Computed values

Q: What does HSE12 give for La2Au6Al (11-20) [P-3m1] (12.5 Å thick film)?
A: The E_vac − E_F is 4.19 eV.

Q: What does HISS give for YbPb (110) [P4/mmm] (5.0 Å thick film)?
A: The E_vac − E_F is 2.83 eV.

Q: What does DFT-PBEsol give for H_i⁰ in RbNaIrF6 [P312] (27-atom supercell, referenced to the pure elements)?
A: The defect formation energy is -0.31 eV.

Task: estimate the MACE-MPA-0 (machine-learned potential) result for In substituting for Ge in Fe3Ge [Pm-3m] (1 in 8).
Answer: substitution energy 1.31 eV

Task: estimate the DFT-PBEsol result for Pd3Ni4 (11-20) [R3m] (3.9 Å thick film).
Answer: theoretical band gap E_g 0.00 eV

Task: estimate the PET-OMat-S (machine-learned potential) result for Na_Sn (3-fold site) in Sn3O4 [P2_1/c] (substitution level 1/12) (remark: doubtful: it includes the strain energy of another functional's geometry).
Answer: substitution energy 0.73 eV

Task: estimate the DFT-HSE06 result for Ga3AlBAs5 (100) [Imm2] (3.8 Å thick film).
Answer: theoretical band gap E_g 1.98 eV

Task: estimate the HSEsol result for MnRhTe (110) [F-43m] (8.6 Å thick film).
Answer: E_vac − E_F 4.65 eV

Task: estimate the DFT-r2SCAN result for Bi_As (site 1 of 3) in B6PAs3Sb2 [P3m1] (substitution level 1/12).
Answer: substitution energy 2.26 eV

Q: What does sX-LDA give for SrSeO3 [Pnma]?
A: The theoretical maximum bandgap in the neighbourhood of the Fermi energy is 4.989 eV and the theoretical energy gap between occupied and unoccupied states is 4.989 eV.

Q: What does PET-MAD-S 1.6+D3(BJ) (machine-learned potential) give for Mg2Cd3S3Se2 [R3m]?
A: The bulk modulus B_0 is 56 GPa.

Task: estimate the r2SCANh result for Se_Nb in ζ-Nb2O5 (substitution level 1/8).
Answer: theoretical maximum bandgap in the neighbourhood of the Fermi energy 1.987 eV, theoretical energy gap between occupied and unoccupied states 1.231 eV, total magnetization of the cell 1 μ_B and largest atomic spin magnetic moment 0.152 μ_B
In experiments on undoped Nb2O5 (phase not stated), the band gap is 3.4 eV (approximate).

Task: estimate the HSEsol result for VCo [Pm-3m].
Answer: atomic volume 11.9 Å^3/atom

Q: What does MACE-MPA-0 (machine-learned potential) give for AuAg2S2 (101) [I4/mmm] (7.2 Å thick film)?
A: The surface energy per unit area is 0.23 J/m².

Task: estimate the HLE17 result for a sheet of Sr2SnI6 [C2/m] (2L).
Answer: theoretical smallest direct gap 3.253 eV

Q: What does DFT-HSE06 give for a neutral Bi interstitial in Y4Bi3 [I-43d] (28-atom cell, Y-rich) (remark: doubtful: it includes the strain energy of another functional's geometry)?
A: The defect formation energy is 4.99 eV.